DFT results

crystal, symmetry, theory, average volume per atom [Å3/atom]
K2MgGeTe4, I-42m, r²SCAN, 33.6